* a Si dangling bond (backed by two Ge and one O) near the interface of HfO2/SiO2 on Si0.75Ge0.25(001) strained to Si, 0.4 Å into the Si0.75Ge0.25 from interface 4, the lower (001) face of Si0.75Ge0.25 against SiO2, total charge 0, reaction: Si-H + NH3 → Si-NH2 + H2: RPBE + transition-state theory with a kT/h prefactor (remark: one path at one site in one model; the products have a lower arrangement; not checked against measurements) log10 of the zero-point-corrected reverse rate per second (at 125 °C) -2.8, log10 of the zero-point-corrected reverse rate per second (at 400 °C) 3.9